We ran SCAN on W2TiMoSi8 (space group P-1, triclinic) (remark: doubtful: it includes the strain energy of another functional's geometry) and found that its formation energy is -0.33 eV atom⁻¹.

We ran DFT-PBE on the (100) surface of BiInO3 (space group Pnma, orthorhombic) (thickness t = 12.2 Å) and found that its E_vac − E_CBM is 3.85 eV.

When a neutral Te vacancy in alpha-MnTe (space group P63/mmc) (36-atom cell, Mn-rich) is calculated with DFT-PBE, the defect formation enthalpy ΔH_f is 2.03 eV.

We ran DFT-PBEsol on La8Sn5Pb (space group I-4, tetragonal) and found that its formation energy is -0.77 eV atom⁻¹.

When the neutral nickel vacancy (V_{Ni}) in PdNiSi4 (space group R-3m, rhombohedral) (simulation box of 24 atoms) is calculated with DFT-PBEsol, the average outward movement of the atoms coordinating the defect site is -0.055 Å and the max. displacement of host atoms is 0.342 Å.

We ran GFN1-xTB (tight binding) on Si2CGe (space group P3m1, trigonal) and found that its electronic DOS in a window of about ±0.4 eV centered on the Fermi energy is 0.092 states/eV per atom.

When MgAg2 (space group Immm, orthorhombic) is calculated with EAM (force field) (remark: doubtful: it relaxed to a cell whose proportions differ from the given one's by over 8%), the min. optical phonon freq. at Γ (imag. as negative) is 85.06 cm-1.

When the (10-10) surface of wurtzite CdTe (space group P63mc) (12.1 Å film) is calculated with DFT-PBE, the E_vac − E_CBM is 4.11 eV. Experiment gives CdTe (F-43m) an electron affinity of 4.28 eV (p-type).